Computed values

KIrBr2F4 in C2/c, No. 15; r2SCAN meta-GGA; calculated E_gap: 0.2 eV
CsPF6 in R-3m, No. 166; an optimally tuned hybrid with spin-orbit coupling; calculated E_gap: 14.2 eV